First-principles data

1. freestanding (001)-oriented antipolar Pbca Hf0.5Zr0.5O2 thin film with a thickness of 6 cation layers, indexed on a 10.0 × 5.2 × 5.1 Å cell, Hf and Zr in alternate planes, bare, doped with 2 Gd for Hf and 1 O vacancy per 53 Å² cell, dopants in the outermost cation layer: r2SCAN+rVV10 (remark: this method missed its lab check; includes a lasting rearrangement of the host; the doped film is only metastable with the dopants in the middle; includes a rearrangement of a face with the dopants in the middle) segregation energy (mid-film reference, negative values favorable) -0.768 eV per Gd